r2SCAN meta-GGA run on SrThCl6 (space group R-3) finished: total (electronic + ionic) dielectric constant = 7
PBEsol0 run on Al3NPAs (space group Imm2) finished: calculated lowest direct band-gap energy E_dir = 1.856 eV
PBEsol on HSE06 bands + SOC run on K2Mg2PAs (space group P4mm) finished: electron mobility (directional average, 300 K) = 269.6 cm²/Vs, basal-plane component of the electron mobility tensor at 300 K = 290.9 cm²/Vs, electron mobility (∥ c, 300 K) = 227.2 cm²/Vs, hole mobility in the ab plane at 300 K = 22.47 cm²/Vs, hole mobility along the c axis at 300 K = 1.595 cm²/Vs
PET-MAD-S 1.6 (machine-learned potential) run on HfTiAg2 (space group P4mm) finished: lowest Γ-point phonon frequency excluding acoustic modes (imaginary reported as negative) = 115.7 cm⁻¹
r2SCAN meta-GGA run on HfTaNbC2 (space group Imm2), +1% biaxial strain in the (001) plane finished: lowest Γ-point phonon frequency excluding acoustic modes (imaginary reported as negative) = 118.8 cm⁻¹
PET-OMAD-S (machine-learned potential) run on MgHgZnSe3 (space group Cm) finished: volume = 26 Å³/atom
PET-OMAD-S (machine-learned potential) run on Zn3Al2 (space group I4/mmm) finished: lowest Γ-point phonon frequency excluding acoustic modes (imaginary reported as negative) = 47.32 cm⁻¹
MACE-MPA-0+D3(BJ) (machine-learned potential) run on Cd3Hg2Se2Te3 (space group R3m) finished: E_form = -0.3 eV per atom
SG4 run on FeCu2Ga4 (space group I4/mmm) finished: volume = 14 Å³/atom
r2SCANh run on ScOI (space group C2/m) finished: calculated bandgap = 3.0 eV
DD-RSH-CAM run on InGaAlN3 (space group Cm) finished: calculated lowest direct band-gap energy E_dir = 2.730 eV
HSE06+D3(BJ) run on I4BrF3 (space group Imm2) finished: hole effective mass mh* harmonically averaged over directions = 1.189 m_e, shear modulus (VRH average) = 4.56 GPa, Young's modulus E in the Hill approximation = 11.78 GPa, highest zone-center phonon frequency of the computed cell = 461.2 cm⁻¹, alloy formation enthalpy from the Cmcm parent compounds IBr and IF = -10.49 meV per atom, Poisson's ratio (Voigt–Reuss–Hill average) = 0.291
HSE06 hybrid DFT run on ordered Sn0.5Ge0.5 (space group C2/m) finished: volume = 29 Å³/atom
r2SCAN+SOC run on CuAgZnIn (space group F-43m) finished: calculated bandgap = 0.0 eV
r2SCAN meta-GGA run on ordered Hg0.5Zn0.5S (space group Pmn2_1) (remark: doubtful) finished: hole effective mass mh* harmonically averaged over directions = 0.310 m_e
r2SCAN meta-GGA run on MgY3Si2 (space group P4/mmm) finished: cell length a = 3.707 Å, lattice parameter c = 10.30 Å, density ρ = 4.071 g/cm3, average nearest-neighbor distance = 3.077 Å, mean Si–neighbor distance (8 nearest neighbors) = 3.083 Å
SCAN run on ordered NiS0.5Te0.5 (space group P-4m2) finished: calculated bandgap = 0.0 eV
PET-OMAD-S (machine-learned potential) run on MgSc2HfN4 (space group P2/m) finished: bulk modulus = 197 GPa
PBEsol on HSE06 bands + SOC run on ordered Mg0.75Zn0.25O (space group Pm-3m), -1.5% uniaxial strain along [111] finished: electron mobility (directional average, 300 K) = 317.4 cm²/Vs, electron mobility μe in the loading direction at T = 300 K = 312.4 cm²/Vs, mean transverse electron mobility (⊥ to the loading axis, 300 K) = 320.0 cm²/Vs
BEEF-vdW run on ZnIn4N4S (space group R3m) finished: lowest Γ-point phonon frequency excluding acoustic modes (imaginary reported as negative) = 42.93 cm⁻¹
PET-OMat-S (machine-learned potential) run on Rb3K3TeS2Se3 (space group R3), -0.75% uniaxial strain along [1-100] (remark: without LO-TO splitting) finished: highest-frequency Γ mode without LO–TO splitting = 348 cm⁻¹
PET-OMat-S (machine-learned potential) run on TaRuCoAl (space group P4mm) finished: shear modulus (VRH average) = 83.02 GPa, Young's modulus E in the Hill approximation = 218.7 GPa, elastic stiffness coefficient c11 = 286.1 GPa, elastic stiffness coefficient c12 = 164.8 GPa, elastic stiffness coefficient c13 = 148.4 GPa, elastic stiffness coefficient c33 = 301.8 GPa
Stillinger-Weber (force field) run on ordered Cd0.4Hg0.6Te (space group I-4m2) (remark: without LO-TO splitting) finished: highest-frequency Γ mode without LO–TO splitting = 193 cm⁻¹
HSE06 hybrid DFT run on In3AlAs3Sb (space group Pmm2), at 1.5 GPa (remark: without LO-TO splitting) finished: highest-frequency Γ mode without LO–TO splitting = 349 cm⁻¹
HSE06 hybrid DFT run on RbBa2O6At (space group R-3) finished: effective mass of electrons = 0.69 m_e
r2SCAN+rVV10 run on NaLi3Sr2Se4 (space group Cm) finished: volume = 24 Å³/atom
DSH run on ScInAl2N4 (space group P-4m2) finished: calculated bandgap = 3.4 eV
r2SCAN meta-GGA run on Ba4Hf3O10 (space group I4/mmm), +1.5% shear strain between [100] and [001] finished: E(ε) − E(0) = 0.696 meV per atom, tangential stress = 0.960 GPa
HSE06+D3(BJ) run on WMoS3Te (space group P3m1), on the lattice of WVS3Te finished: lowest Γ-point phonon frequency excluding acoustic modes (imaginary reported as negative) = 44.86 cm⁻¹
N12 run on Mn4Fe2Si3Ge3 (space group Imm2) finished: density of states within about 0.4 eV of the Fermi energy = 0.604 states/eV per atom, spin polarization near the Fermi level = -11.02 %, largest local spin magnetic moment μ_spin = 1.862 μB
PET-OMAD-S (machine-learned potential) run on TaTe4 (space group P4/mcc), +0.8% uniaxial strain along [001] finished: lowest Γ-point phonon frequency excluding acoustic modes (imaginary reported as negative) = 67.91 cm⁻¹
r2SCAN meta-GGA run on La4SnP (space group P4/mmm) finished: volume = 33 Å³/atom